Computed values

[r2SCAN] BeAsP [Pna21]: calculated smallest direct gap = 1.871 eV
[HSE06] CaZrN2 [I-42d]: calculated smallest direct gap = 3.754 eV
[MS2] GeSe2 [P3121]: calculated smallest direct gap = 1.629 eV [experimental value: GeSe2 (P21/c): band gap = 2.5 eV (crystalline)]
[HSE06] Ag₂AuBr₂I₃ [P1̄], fixed K₂AuI₃Br₂ cell: calculated smallest direct gap = 1.009 eV
[DD-PBE0] CBrN [P4/nmm], at 1.5 GPa: calculated smallest direct gap = 8.544 eV
[revM11] C₁₀H₆F₆N₂O₂ [P1̄]: calculated smallest direct gap = 9.357 eV
[rVV10] C₄H₁₂F₄O₂S₂Sn₂ [P1̄], under 1.5 GPa pressure: calculated smallest direct gap = 3.920 eV
[DD-RSH-CAM] Bi₃ClO₄ [P4/mmm]: calculated smallest direct gap = 2.972 eV